DFT results

Within r2SCAN, Mg2N4WZn [I-42m] is found to have an ε(0) of 10.
Bi2O6PtZn [P21/c] was studied in r2SCAN, where its ε(0) equals 28.